m-HfO2(-111) with surface hydroxyls present as bridging OH (2.3 nm⁻²) and terminal OH (2.3 nm⁻²), reaction Ru(dmbd)(CO)3 → RuC9H10O3* (in which the surface's O-H bond parts; Ru(dmbd)(CO)3 = tricarbonyl(2,3-dimethylbutadiene)ruthenium), 1.31 nm² cell by HSE06-D3(BJ)//r²SCAN+rVV10 (remark: not checked against measurements) => ΔEr for forming the adsorbed products from the non-interacting reactants -1.05 eV